DFT results

At the r²SCAN level, a neutral manganese-on-germanium antisite defect in TiMnCoGe (space group F-43m) (32-atom cell, chemical potentials of the pure elements) (remark: doubtful) shows a formation enthalpy of 1.3 eV.